Crystal  Space group  Case  Method  Result
Ti3InN  Pm-3m  Ge substituting for In, 1 in 8  SG4  computed gap between the highest occupied and lowest unoccupied levels 0.000 eV
Ti₂NbGe₂  P4/mbm  neutral Nb-on-Ti antisite (Nb_Ti), 40-atom supercell  vdW-DF-cx  density of states within about 0.4 eV of the Fermi energy 0.529 states/eV per atom